HfO2 (Pca21, orthorhombic), complex formed by a N dopant on an O site and a Si dopant on a Hf site, charge -1, at a 4-fold site of O, C1 symmetry, local vibrational mode: the 2nd highest of 3, mainly a stretch of O-Si by r2SCAN (remark: its lab check passed, but had no case like this; the structure may be metastable in r2SCAN) → harmonic wavenumber 847 cm-1, harmonic wavenumber (³⁰Si in place of ²⁸Si at the defect's Si) 839 cm-1, harmonic wavenumber (¹⁵N in place of ¹⁴N at the defect's N) 845 cm-1, harmonic wavenumber (¹⁸O in place of ¹⁶O at an O 1.67 Å from the defect's Si) 828 cm-1
gallium zinc oxide (amorphous, 5 Ga per 1 Zn), O atom (bonded to 2 Ga and 1 Zn; 2.81 Å from the defect) at interstitial H (charge -1; as H on metal; nearest metals Ga at 1.5 Å, Zn at 2.1 Å, Ga at 2.5 Å, Ga at 2.8 Å and Ga at 2.9 Å) by r2SCAN (remark: not checked against measurements; a learned potential made the glass; usually not the lowest form at this charge; without the cell's charged background, about 0.2 eV higher per unit of positive charge; with the core hole its sign may differ) → initial-state O 1s binding-energy shift (relative to its element's mean in the defect-free film) -0.45 eV, initial-state O 1s binding-energy shift (relative to the same atom without the defect) -0.04 eV
A-type La2O3, Cr dopant on a La site, charge -1, spin 2, about C1 symmetry, nucleus: La with 7 O at 2.34 to 2.80 Å, 4.03 Å from the atom with the most spin by DD-PBE0 on HSE06 geometries (remark: hardly checked against measurements for such a metal; the isotropic part lacks core polarization) → isotropic ¹³⁹La hyperfine coupling a 1.75 MHz, axial ¹³⁹La hyperfine coupling b (A∥ = a + 2b) 0.26 MHz
amorphous phase of TeO2, reaction Te-O + NH3 → Te-NH2 + H-O of one molecule with one Te-O bond, one site picked for a low-lying product, d(Te–O) = 2.12 Å, ∠Te–O–Te = 141°, attacked Te bound to 4 O, leaving O to 2 Te by PBE0-D3(BJ) on r²SCAN+rVV10 geometries (remark: barely checked against measurements; a learned potential made the glass; probably about 0.2 eV too low, to judge by coupled cluster on molecules; the highest of 2 saddles) → transition-state energy (relative to the free gas and the empty glass) 1.13 eV
W(110), with half a layer of O in threefold hollows (2×1), O atom (in ClMoO2; bonded to Mo, and to 3 W of the surface) of reacted MoO2Cl2 (split into ClMoO2 (on W) and Cl (on W)), coverage 0.88 per nm² by r²SCAN+rVV10 (remark: other products may be lower) → bond length O-Mo 2.06 Å, shortest bond length O-W (to the surface) 2.07 Å, longest bond length O-W (to the surface) 2.44 Å, height above the adsorbate-free surface's top heavy atom 0.3 Å
bare, unpassivated (100) TiN, Si atom (bonded to 4 O, and to N of the surface) of intact adsorbed Si(OEt)4, adsorbed at an areal density of 0.86/nm² by r²SCAN ΔSCF on r²SCAN+rVV10 geometries (remark: its lab check passed, but had no case like this; the hole is probably overscreened in this small cell) → core-level Si 2p3/2 binding energy (from the Fermi level, calibrated to one measured line) 103.15 eV
indium zinc oxide (amorphous, 1 In per 1 Zn), O atom (bonded to 2 In and 2 Zn; 3.85 Å from the defect) at an O vacancy holding one H (charge +1; as H on metal; the missing O was bonded to 1 In and 3 Zn; nearest metals In at 1.8 Å, Zn at 2.1 Å, Zn at 2.3 Å, Zn at 3.1 Å and Zn at 3.3 Å) by r2SCAN (remark: not checked against measurements; a learned potential made the glass; includes a lasting rearrangement of the glass; without the cell's charged background, about 0.2 eV higher per unit of positive charge; with the core hole its sign may differ) → initial-state O 1s binding-energy shift (relative to its element's mean in the defect-free film) -0.21 eV, initial-state O 1s binding-energy shift (relative to the same atom without the defect) 0.01 eV
[Ta(C7H4O3)(OH)3(H2O)] species in an aqueous medium, distorted octahedral, singlet, ligand bound by 1 carboxyl O and 1 phenolic O; ligand, in any protonation state: salicylate by ωB97M-V/SMD//B3LYP-D4 with no outer waters → intrinsic atomic orbital charge on Ta 2.00 e, intrinsic atomic orbital charge on the salicylate ligand -1.10 e, mean intrinsic atomic orbital charge per hydroxide ligand -0.36 e, intrinsic atomic orbital charge on the water ligand 0.19 e, intrinsic atomic orbital charge on the most positive H 0.443 e
CH3 adsorbed on Rh(111) precovered with 11.9 F per nm², 1.01 nm² cell by r²SCAN+rVV10//rev-vdW-DF2 (remark: the same calculation in rev-vdW-DF2 missed its lab check on clean surfaces; the slab's lower magnetic state isn't used) → adsorption energy (negative if bound) -1.75 eV, change in adsorption energy from the clean surface (positive if weaker) 0.38 eV
interstitial Ga in amorphous TiN, initial guess: largest voids, structure relaxed, mean across sites by r2SCAN (remark: not checked against measurements; a learned potential made the glass; an estimate, as the glass settled further at some sites; the glass settled further at some sites) → solution energy (against bulk Ga) 1.50 eV
amorphous Ga-Zn oxide (Ga:Zn = 1:1), O atom (neighbours Ga at 1.91 Å (which has 4 O), Ga at 1.92 Å (4 O), Ga at 1.98 Å (4 O); 2.19 Å from the defect) at an O vacancy (charge +2; the missing O was bonded to 3 Ga; nearest metals Ga at 1.8 Å, Ga at 1.8 Å, Ga at 2.3 Å, Zn at 3.3 Å and Zn at 3.4 Å) by r2SCAN (remark: such values missed their lab check; a learned potential made the glass; includes a lasting rearrangement of the glass) → quadrupole coupling C_Q of ¹⁷O 6.02 MHz, field-gradient asymmetry η 0.49
inward diffusion of N at the Al/Ru-terminated RuAl(110) surface, the most weakly bound atom of an adsorbed layer of 5.3 N atoms/nm² (4 per cell), with the others left on the surface, from its most stable site on the surface to that up to 2.15 Å deep by BEEF-vdW on rescaled rev-vdW-DF2 geometries (remark: not checked against measurements) → overall barrier (without zero-point energy) 1.37 eV